DFT results

Compound, System, Functional, Remark, Electronic energy of the quintet relative to the triplet [eV]
gaseous Mo(C4H6), name: (butadiene)molybdenum, ωB97M-V//ωB97X-D3(BJ), a ground state's spin is unsure, 0.01